Simulation summary

PET-OMat-S (machine-learned potential) run on Mg2Li [P6_3/mmc] finished: V/N = 22 Å^3/atom
PET-OMAD-S (machine-learned potential) run on ZnTl2I3Cl [P2_1] finished: V/N = 36 Å^3/atom